Computed values

PBEsol ΔSCF on r2SCAN+rVV10 geometries gives an F atom (bonded to B, and to Hf of the surface; one of 2 alike) of intact adsorbed BF3 on HfO2(-111) (monoclinic, clean surface) (surface concentration Γ = 0.76 nm⁻²) (remark: its lab check passed, but had no case like this) a core-level F 1s binding energy (from the vacuum level of the adsorbate-free surface, calibrated to one measured line) of 691.38 eV.